Calculations on ZnCl2 (space group Pna21) (at 300 K) with r2SCAN+rVV10 yield a median heat-carrier MFP of 8.9 nm, a median speed of heat-carrying phonons of 1.5 km s⁻¹ and a median τph (heat carriers) of 5.4 ps.